Calculated properties

1. Mg3BN3 (P4/mmm), Ag-for-Mg substitution (AgMg) (4-fold site), sublattice concentration 1/24: PBEsol0 (remark: doubtful) calculated max. energy gap near E_F 1.212 eV
2. ZnIn2SnO6 (R3), neutral Sn interstitial (Sn_i), 40-atom supercell: r2SCAN+D3(BJ)-ATM calculated max. energy gap near E_F 0.825 eV, calculated HOMO-LUMO gap 0.669 eV